First-principles data

Crystal  Space group  System  Method  Remark  Result  measured
Fe3Sn  Fm-3m, no. 225  (110)-oriented surface, 6.3 Å film  DFT-PBEsol  -  avg. NN distance rNN 2.528 Å; geometric slab thickness excluding atomic radii 4.768 Å; shortest interatomic distance 2.480 Å  -
Ti2CN  R-3m, no. 166  -  AM05  -  near-Fermi-level density of states (DOS, window half-width ≈ 0.4 eV) 0.308 states/eV per atom  -
Cu  -  (111) film, about 8 Å thick, with Pd for the outermost Cu  DFT-PBE  -  avg. NN distance rNN 2.562 Å; thickness between the outermost atoms 6.503 Å; distance from a substituent to the closest unsubstituted atom of the slab 2.661 Å  -
ZrTi4N5  Immm  Bi substituting for Ti (site 1 of 2), 12.5% Bi  DFT-PBE  -  a-axis length 3.134 Å; lattice parameter b 4.431 Å; lattice parameter c 15.69 Å; average distance from the impurity site to the 6 nearest atoms 2.372 Å; relative change in mean atomic volume 7.239 %  -
C15 ZrW2  -  neutral W_{Zr}, 24-atom cell, W-rich  SCAN  doubtful: it includes the strain energy of another functional's geometry  defect formation enthalpy ΔHf 1.62 eV  -
rhombohedral KNbO3  R3m  -  DFT-PBE  -  a-axis length 5.732 Å; lattice parameter c 7.057 Å  -
ZrO2  Pca21  (100) surface, 5.3 Å film  DFT (r2SCAN)  doubtful: it includes the strain energy of another functional's geometry  E_surf 1.33 J m⁻²  ZrO2 (monoclinic, P21/c): mean surface energy = 2.9 J/m² (surface enthalpy, hydrated surface, averaged over facets, calorimetry on nanoparticles)
Tl2VCS  P-6m2, no. 187  (11-20)-oriented surface, 5.1 Å film  r2SCAN+rVV10  -  IP 3.60 eV  -
GaAl4AsSb4  P1, no. 1  (010)-oriented surface, 8.7 Å film  DFT (r2SCAN)  -  IP 5.14 eV  -
VCoSi  I-4m2, no. 119  Hf_{V}, under -1% of biaxial strain in the (001) plane (on the ordered crystal's own axes), 1 in 8  DFT-PBE  doubtful: it includes the strain energy of another functional's geometry  substitution energy E_sub 0.66 eV  -
TaP4  P4/mmm, no. 123  (101)-oriented surface, 10.8 Å film  DFT-PBE  -  near-Fermi-level density of states (DOS, window half-width ≈ 0.2 eV) 0.452 states/eV per atom  -
Zn2SnGeO6  R3, no. 146  -  rigid-ion Morse (force field)  -  GH 72.01 GPa; modulus of elasticity (Hill average) 188.6 GPa; highest Γ-point phonon frequency of the simulation cell 808.7 cm⁻¹; mixing energy relative to ZnGeO3 and ZnSnO3 in the R-3 structure 9.396 meV per atom  -
Ge  -  (111)-oriented surface, 16.4 Å film, hydrogen-capped  DFT (r2SCAN)  doubtful: it includes the strain energy of another functional's geometry  surface energy γ relative to the bulk crystal and gas-phase H2 0.311 J m⁻²  -
Al2Si2O7  C2/c, no. 15  (001)-oriented surface, 8.8 Å film  HSE06@PBE  -  calculated energy gap 6.58 eV  -
Fe2Co3PtNi2  R3m, no. 160  -  revPBE  doubtful: it includes the strain energy of another functional's geometry  formation enthalpy 0.03 eV atom⁻¹  -
Ga2Cu  Fm-3m  -  rSCAN  doubtful: it includes the strain energy of another functional's geometry  formation enthalpy -0.10 eV atom⁻¹  -